Computed values

[PBE0-D3(BJ)//ωB97X-D3(BJ)] gas-phase dissociative ionization e⁻ + InHEt → InEt + H⁺ + 2 e⁻ (remark: not checked against measurements): 0 K thermochemical threshold energy = 15.07 eV
[CCSD(T)//ωB97X-D3(BJ)] the gas-phase ion-pair formation e⁻ + WO2(NH2)2 → WO(NH2)2⁺ + O⁻ + e⁻ (remark: not checked against measurements): 0 K thermochemical threshold energy = 12.88 eV
[PBE0-D3(BJ)//ωB97X-D3(BJ)] electron ionization of gaseous SiCl3(NCO) with neutral loss of SiCl3 to leave NCO⁺ and 2 free electrons (remark: not checked against measurements): 0 K thermochemical threshold energy = 16.66 eV
[B2GP-PLYP-D3(BJ)//ωB97X-D3(BJ)] gas-phase dissociative ionization e⁻ + CuH(dmap) → Cu(dmap)⁺ + H + 2 e⁻, dmap: 1-dimethylamino-2-propoxo (remark: not checked against measurements): 0 K thermochemical threshold energy = 9.27 eV
[r2SCAN-D4//ωB97X-D3(BJ)] gas-phase dissociative ionization e⁻ + SiHMe(OEt) → SiMe(OEt)⁺ + H + 2 e⁻ (remark: not checked against measurements): 0 K thermochemical threshold energy = 10.02 eV
[CCSD(T)//ωB97X-D3(BJ)] gas-phase dissociative electron attachment e⁻ + BHMe → BH + CH3⁻ (remark: not checked against measurements): 0 K thermochemical threshold energy = 3.37 eV
[r2SCAN-D4//ωB97X-D3(BJ)] the gas-phase dissociative electron attachment e⁻ + Cu(PMe3) → Cu⁻ + PMe3 (remark: not checked against measurements): 0 K thermochemical threshold energy = -0.07 eV
[CCSD(T)//ωB97X-D3(BJ)] gas-phase ion-pair formation e⁻ + BMeI2 → BI2⁺ + CH3⁻ + e⁻ (remark: not checked against measurements): 0 K thermochemical threshold energy = 11.04 eV
[CCSD(T)//ωB97X-D3(BJ)] gas-phase dissociative ionization e⁻ + SnMe2(OMe) → SnMe(OMe) + CH3⁺ + 2 e⁻ (remark: not checked against measurements): 0 K thermochemical threshold energy = 11.01 eV
[CCSD(T)//ωB97X-D3(BJ)] free-electron attachment to gas-phase Li(O2CH) producing the atomic lithium anion and neutral O2CH (remark: not checked against measurements): 0 K thermochemical threshold energy = 4.85 eV
[r2SCAN-D4//ωB97X-D3(BJ)] the gas-phase dissociative ionization e⁻ + Ni(CO)(PMe3) → Ni(PMe3)⁺ + CO + 2 e⁻ (remark: not checked against measurements; the double hybrid and the other functionals disagree): 0 K thermochemical threshold energy = 8.45 eV
[PBE0-D3(BJ)//ωB97X-D3(BJ)] the gas-phase dissociative ionization e⁻ + NbBr4 → NbBr3 + Br⁺ + 2 e⁻ (remark: not checked against measurements): 0 K thermochemical threshold energy = 15.27 eV